Calculated properties

At the DFT-r2SCAN level, calcium pyroniobate (space group C2/m) (+2% biaxial strain in the (001) plane, other dimensions held) (remark: doubtful) shows an electron effective mass m* of 2.24 mₑ.
At the DFT-PBEsol level, tetragonal calcium titanate (space group I4/mcm) (remark: doubtful) shows an electron effective mass m* of 0.75 mₑ.
According to LAK, Pb₅GeO₈ (space group P1̄) (+2% biaxial strain in the (001) plane, other dimensions held) (remark: doubtful) has an electron effective mass m* of 1.46 mₑ.
According to GLLB-SC, BeCuGaSe3 (space group Cc) (-1% biaxial strain in the (001) plane) has an electron effective mass m* of 0.16 mₑ.
According to DFT-r2SCAN, BaSrRhH5 (space group Imm2) (-2.4% uniaxial strain along [100]) has an electron effective mass m* of 0.65 mₑ.
At the DFT-HSE06 level, NaLa₂TlS₄ (space group P2/m) (remark: doubtful) shows an electron effective mass m* of 0.75 mₑ.
According to LDA+U, sodium hexafluorohafnate (space group P3̄1m) has an electron effective mass m* of 0.56 mₑ.
According to DFT-PBEsol, ZnCdSe₄ (space group P2₁/c) (+6.75% shear strain between [001] and [010]) (remark: doubtful) has an electron effective mass m* of 0.29 mₑ.
According to rev-vdW-DF2, Cd₂SO₄ (space group P2/c) has an electron effective mass m* of 0.35 mₑ.
According to SCAN+rVV10, C₆H₈O₄ (space group P1) (remark: doubtful) has an electron effective mass m* of 2.55 mₑ.
At the r2SCAN+rVV10 level, C₇H₅Br₂NO₂ (space group P1̄) (-1% uniaxial strain along [001]) (remark: doubtful) shows an electron effective mass m* of 5.23 mₑ.
At the r2SCAN+D3(BJ) level, Mg₃LuAl₂N₃O₃ (space group C2/m) shows an electron effective mass m* of 0.30 mₑ.
At the DFT-HSE06 level, AgSbF₄ (space group P4/mmm) shows an electron effective mass m* of 0.51 mₑ.
At the r2SCAN+rVV10 level, GaAlTe₂ (space group P6̄m2) shows an electron effective mass m* of 0.40 mₑ.
According to SCAN, AlGaN₂ (space group P3m1) (+2.4% uniaxial strain along [0001]) has an electron effective mass m* of 0.23 mₑ.
According to rev-vdW-DF2, AlPSiS (space group P3m1) has an electron effective mass m* of 0.50 mₑ.
According to DFT-r2SCAN, Ge₇S₅SeTe (space group R3m) has an electron effective mass m* of 0.28 mₑ.
According to DFT (LDA), monoclinic ScOF (space group P21/c) (+1% biaxial strain in the (001) plane) has an electron effective mass m* of 2.54 mₑ.
At the GLLB-SC level, Mg₂SnGeP₄ (space group I4̄) (remark: doubtful) shows an electron effective mass m* of 0.50 mₑ.
According to DFT-PBEsol, ScGaNb₂O₈ (space group P1̄) (+4.5% biaxial strain in the (010) plane, other dimensions held) (remark: doubtful) has an electron effective mass m* of 1.92 mₑ.
According to DFT-PBEsol, Li₂CdSTe (space group P3m1) has an electron effective mass m* of 0.17 mₑ.
At the DFT-PBEsol level, AgCuMgSiS4 (space group I-4) shows an electron effective mass m* of 0.22 mₑ.
According to PBEsol+D3(BJ), SiS2 (space group I4/mcm) (remark: doubtful: it relaxed to a cell whose proportions differ from the given one's by over 8%) has an electron effective mass m* of 0.61 mₑ.
At the DFT-r2SCAN level, MgCdHg4Se2Te4 (space group C2) shows an electron effective mass m* of 0.37 mₑ.
At the M06-SX level, AuNCO (space group Cmcm) (at 8 GPa) shows an electron effective mass m* of 0.20 mₑ.
According to rev-vdW-DF2, NiTaF₆ (space group C2/m) (remark: doubtful) has an electron effective mass m* of 2.82 mₑ.
According to r2SCAN+D3(BJ), lithium metaarsenite (space group P2₁/m) has an electron effective mass m* of 0.83 mₑ.
At the r2SCAN+rVV10 level, Sc₂SeTe₂ (space group R3m) (+2.4% biaxial strain in the (0001) plane) shows an electron effective mass m* of 0.66 mₑ.
At the TASK level, carbonyl sulfide (space group R3m) (+1% biaxial strain in the (10-10) plane) (remark: doubtful) shows an electron effective mass m* of 3.40 mₑ.
According to MS-B86bl, Ti2PdS6 (space group P-1) has an electron effective mass m* of 0.32 mₑ.
According to DFT-r2SCAN, Zn₄Te₂SSe (space group Cm) has an electron effective mass m* of 0.16 mₑ.
According to DFT-r2SCAN, Ga₂AlB₂N₅ (space group Imm2) has an electron effective mass m* of 0.44 mₑ.